DFT results

Within ωB97M-V//r²SCAN+rVV10, SiH3(NMe2) adsorbed on amorphous SiO2 with 4.1 F per nm² (molecularly adsorbed at 0.69 per nm²) (remark: not checked against measurements; one small patch, and a learned potential made the glass; the surface is metastable, as it has a lower form) is found to have an E_ad (negative values indicate attraction to the surface) of -0.60 eV.